Simulation summary

Task: estimate the PBEsol result for MgGa2SeSTe2 (P1).
Answer: hole mass (harmonic mean over directions) 0.286 m_e, shear modulus (Hill average) 17.74 GPa, Young's modulus (Hill average) 45.33 GPa, highest zone-centre vibration of the computed cell 323.7 cm⁻¹, energy of mixing from MgGa2S2Te2 and MgGa2Se2Te2 in the C2 structure 0.585 meV/atom and Poisson's ratio (Hill average) 0.277

Task: estimate the GW (G0W0@r2SCAN) result for MoCl3 (R-3c) (remark: not the ground state; doubtful: differences from other cells or methods may come from unequal k-meshes, smearings or other settings).
Answer: computed band gap 2.47 eV

Q: What does r2SCAN give for Sm2ZnIn (P4/mmm)?
A: The density of states within about 0.2 eV of the Fermi level is 2.558 states/eV per atom, the mean Fermi velocity is 1.112 10⁵ m/s, the spin polarisation near the Fermi level is 79.20 % and the largest spin moment on one atom is 5.728 μB.

Task: estimate the r2SCAN+rVV10 result for MgZnGa (F-43m).
Answer: volume 18.5 Å³/atom